Computed values

1. TaIr₅(010) surface (Cmmm, #65), 11.6 Å film: GGA-PBEsol work function 5.12 eV
2. Cd₅ZnS₆ (Pm, #6): HSE calculated widest gap near the Fermi level 2.191 eV, calculated gap between filled and empty levels 2.191 eV
3. BaInP, (100)-cut slab, about 8 Å thick (on the ordered crystal's own axes): GGA-PBEsol lattice constant a 4.953 Å, lattice constant b 9.322 Å, mean distance to the nearest neighbour 2.666 Å, height between the outermost atoms 5.795 Å
4. Ir2S3 (Pbcn): GGA-PBEsol volume 15.5 Å³/atom
5. rhombohedral perovskite LaAlO₃, molybdenum at the aluminum position, 1 in 8: TM net spin moment of the cell 3 μB, largest spin moment on one atom 2.184 μB
6. Ni₂Cu₁₃ (P-1, #2): GGA-PBEsol density of states within about 0.4 eV of the Fermi level 0.428 states/eV per atom, shear modulus (Hill average) 65.59 GPa, Young's modulus (Hill average) 175.2 GPa, Poisson's ratio (Hill average) 0.335, longitudinal speed of sound in a polycrystal 5.316 km/s, transverse speed of sound in a polycrystal 2.646 km/s
7. TaWMo₁₄ (P4/mmm, #123), hafnium at the molybdenum position (site 3 of 5), 1 in 28: r²SCAN lattice constant a 6.338 Å, lattice constant c 6.334 Å, mean distance from the doped site to its 8 nearest neighbours 2.789 Å, change in volume per atom 0.776 %
8. Hf2Pt4Se8Te3S (P1): rev-vdW-DF2 calculated band gap 0.00 eV